Calculated properties

When BaTiS4 (space group C2/c) is calculated with r²SCAN+rVV10, the E above hull is 128 meV per atom, the atomisation energy per atom is 4.76 eV atom⁻¹ and the density ρ is 3.16 g/cm^3.
We ran r²SCAN+rVV10 on Ca3BiP (space group Pm-3m) and found that its elastic stiffness constant C11 is 108 GPa, its elastic stiffness constant C12 is 7.6 GPa and its elastic stiffness constant C44 is 21.8 GPa.
We ran r²SCAN+rVV10 on LaInBi2 (space group P4/mmm) and found that its volume per atom is 30.9 Å³ per atom.
We ran r2SCAN on Ca6GaN5 (space group P63/mcm) and found that its pressure coefficient of the band gap dE_g/dP is -10.5 meV/GPa, its calculated volume deformation potential of the band gap aV is 0.83 eV, its calculated rate of change of the minimum vertical gap with the natural logarithm of volume is 1.26 eV and its bulk modulus B is 78.6 GPa.
When the 119Sn Mössbauer spectrum of Sr2Ir3PtSn4 (space group P-4m2) is calculated with r2SCAN, the average Mössbauer isomer shift (IS) referenced to CaSnO3 or SnO2 is 1.61 mm/s.
We ran r²SCAN+rVV10 on KNa2RhBr6 (space group R3) and found that its mean net atomic charge of K from Bader analysis is 0.84 e, its mean net atomic charge of Na from Bader analysis is 0.87 e, its mean net atomic charge of Rh from Bader analysis is 0.77 e and its mean net atomic charge of Br from Bader analysis is -0.56 e.
When Ba3SrTa2O9 (space group P-3m1) is calculated with GW (G0W0@r²SCAN), the calculated E_gap is 5.56 eV.
We ran r²SCAN+U+rVV10 on KBiMnBr6 (space group P-31c) and found that its electron density-of-states effective mass is 2.2 m0, its conduction-band effective DOS at 300 K is 8.1e+19 per cm³, its separation between the lowest conduction band and the next one of the same spin is 0.00 eV, its hole effective mass is 22 m0, its valence-band density-of-states effective mass is 14 m0 and its hole effective density of states (Nv) at 300 K is 1.3e+21 per cm³.
We ran HSE06 on RbBCl3 (space group Pnnm) and found that its calculated E_gap is 6.21 eV.
We ran r2SCAN on Sr2Pt3ZnAs4 (space group P-4m2) and found that its absorption cross section per unit volume of a small sphere in water from 400 to 700 nm is 21 μm²/μm³ and its absorption cross section per unit volume of a small sphere in water from 700 to 1350 nm is 7.0 μm²/μm³.
When Ca4IrIn (space group C2/c) is calculated with r2SCAN, the volume per atom is 29.5 Å³ per atom.
We ran r2SCAN on MnNi2Ir (space group P4/mmm) and found that its absorption cross section per unit volume of a small sphere in water from 400 to 700 nm is 9.9 μm²/μm³ and its absorption cross section per unit volume of a small sphere in water from 700 to 1350 nm is 4.0 μm²/μm³.
When Pd3Ag2Sn (space group Cmmm) is calculated with r2SCAN, the interband ε2 averaged over 800–2500 nm is 31.
When C12H16Br2N2Na2O7S2 (space group C2) is calculated with r²SCAN+rVV10, the H 1s PDOS per atom integrated over occupied states is 0.6, the occupied H 1s band centre relative to the VBM is -6.12 eV, the S 3p PDOS per atom integrated over occupied states is 1.5, the occupied S 3p band centre relative to the VBM is -7.04 eV, the Br 4p PDOS per atom integrated over occupied states is 4.9 and the occupied Br 4p band centre relative to the VBM is -2.16 eV.
When RbZnInAs2 (space group C2/m) is calculated with r²SCAN+rVV10, the shortest Zn–As distance is 2.53 Å, the shortest In–As distance is 2.63 Å and the shortest Rb–As distance is 3.46 Å.
When Fe3Ga2Si3 (space group P-1) is calculated with r2SCAN, the Si 3p PDOS per atom integrated over occupied states is 2.8 and the occupied Si 3p band centre relative to the VBM is -4.72 eV.
We ran r2SCAN on ZrIr (space group Cmcm) and found that its absorptive part of the interband relative permittivity at 0.5 eV is 35, its absorptive part of the interband relative permittivity at 0.75 eV is 25, its absorptive part of the interband relative permittivity at 1 eV is 34, its absorptive part of the interband relative permittivity at 1.25 eV is 32, its absorptive part of the interband relative permittivity at 1.5 eV is 25 and its absorptive part of the interband relative permittivity at 2 eV is 22.
When RbMgRhF6 (space group Imma) is calculated with r²SCAN shifted to the HSE06 gap, the refractive index for 589 nm light polarised parallel to the a-axis is 1.61, the b-axis refractive index at 589 nm is 1.54 and the nc(589 nm) is 1.52.
We ran r2SCAN on MgPd2Sn (space group Fm-3m) and found that its real part of the relative permittivity at 633 nm is -4.8 and its ε2 at 633 nm is 2.1.
When ordered TaTe1.5Se0.5 (space group P-6m2) is calculated with r²SCAN+rVV10, the shear modulus G is 25.2 GPa, the E-modulus is 62.3 GPa, the Poisson's ratio is 0.24, the density ρ is 8.69 g/cm^3, the bulk modulus B is 33.8 GPa and the elastic anisotropy (universal index) is 2.8.
When CsKIrF6 (space group P312) is calculated with r2SCAN, the me* (∥ ab) is 46 m0 and the electron effective mass along c is 27 m0.
We ran r2SCAN on Ba2CaPd4Ge3 (space group P-4m2) and found that its R at λ = 450 nm is 40 %, its R at λ = 550 nm is 38 %, its R at λ = 633 nm is 54 % and its R at λ = 650 nm is 56 %.
When Ba2NiO4 (space group I4/mmm) is calculated with r²SCAN+U, the mean Ba Bader volume is 22.5 Å^3, the mean Ni Bader volume is 7.4 Å^3 and the mean O Bader volume is 12.8 Å^3.
When Cs2AgVS4 (space group Fddd) is calculated with r²SCAN+rVV10, the electron density-of-states effective mass is 6.9 m0, the conduction-band effective DOS at 300 K is 4.5e+20 per cm³, the CB1–CB2 separation is 0.00 eV, the hole effective mass is 1.8 m0, the valence-band density-of-states effective mass is 4.6 m0 and the hole effective density of states (Nv) at 300 K is 2.5e+20 per cm³.
When La2Fe4Sb5 (space group Cm) is calculated with r2SCAN, the mean La Bader volume is 23.2 Å^3, the mean Fe Bader volume is 13.7 Å^3 and the mean Sb Bader volume is 31.0 Å^3.
We ran r2SCAN on Ta5Ga2As (space group Fmmm) and found that its ρλ along the worst axis is 28.7 ×10⁻¹⁶ Ω m².
When MnPd2Zn (space group P4/mmm) is calculated with r2SCAN, the net spin moment is 1.19 μB/atom.
When YbPtIn (space group P-62m) is calculated with r2SCAN, the bandwidth of hyperbolic dispersion is 0.00 eV and the interband ε2 averaged over 800–2500 nm is 49.
We ran r2SCAN on CaSc2Rh3 (space group P4/mmm) and found that its absorptive part of the interband relative permittivity at 0.5 eV is 64, its absorptive part of the interband relative permittivity at 0.75 eV is 37, its absorptive part of the interband relative permittivity at 1 eV is 38, its absorptive part of the interband relative permittivity at 1.25 eV is 24, its absorptive part of the interband relative permittivity at 1.5 eV is 15 and its absorptive part of the interband relative permittivity at 2 eV is 9.5.
We ran r2SCAN on InGeTaS5 (space group P-1) and found that its electron effective mass parallel to the layers is 0.37 m0, its electron density-of-states effective mass is 0.76 m0, its conduction-band effective DOS at 300 K is 1.7e+19 per cm³, its CB1–CB2 separation is 0.83 eV, its hole effective mass is 1.3 m0 and its in-plane hole effective mass m*h,∥ is 1.3 m0.
We ran r2SCAN on MoPd2Pt3 (space group Cmmm) (remark: metallic, and in good metals electrons carry most of the heat) and found that its B/G is 2.61, its speed of longitudinal sound waves is 4.79 km/s, its S-wave velocity VS is 2.41 km/s, its average sound velocity is 2.70 km/s, its θ_Debye is 326 K and its κph,min is 0.88 W m-1 K-1.
We ran HSE06 on Cs4BiPa3O12 (space group Im-3m) and found that its calculated band gap including spin-orbit coupling is 2.00 eV.